{"formula": "GeGaSbTe4", "case": "sheet, two layers, turned 180°, Te over Ga", "xc": "LDA", "density of states within about 0.2 eV of the Fermi level [states/eV per atom]": 0.664}
{"formula": "NbSSe", "case": "isolated sheet, 2L, parallel, top-layer Se over bottom-layer S", "xc": "r²SCAN", "density of states within about 0.2 eV of the Fermi level [states/eV per atom]": 0.879}
{"formula": "VS2", "case": "isolated sheet, bilayer, 180° twist, S above a hollow site", "xc": "LDA", "density of states within about 0.2 eV of the Fermi level [states/eV per atom]": 0.901, "largest spin moment on one atom [μB]": 0.001}
{"formula": "TaS2", "case": "isolated sheet, parallel-stacked bilayer, S on top of S", "xc": "r²SCAN", "density of states within about 0.2 eV of the Fermi level [states/eV per atom]": 0.515}
{"formula": "NbSe2", "case": "isolated sheet, bilayer, 180° twist, Se on top of Nb", "xc": "PBE+D3(BJ)", "density of states within about 0.2 eV of the Fermi level [states/eV per atom]": 0.891, "binding energy of the two layers [J/m²]": 0.542}
{"formula": "NbS2", "case": "isolated sheet", "xc": "LDA", "density of states within about 0.2 eV of the Fermi level [states/eV per atom]": 0.846}
{"formula": "ordered PtS0.5Te0.5", "case": "isolated sheet", "xc": "RPBE", "density of states within about 0.2 eV of the Fermi level [states/eV per atom]": 0.570}
{"formula": "PbTl2GeTe2", "case": "isolated sheet, bilayer, 180° twist, Te on top of Pb", "xc": "PBE+D3(BJ)", "density of states within about 0.2 eV of the Fermi level [states/eV per atom]": 0.099, "binding energy of the two layers [J/m²]": 0.384}